Calculated properties

With PET-OMat-S (machine-learned potential), we obtain for GaIn₇ in No. 65 (uniaxial [100] strain of +1.5%) an average volume per atom of 26 Å3/atom.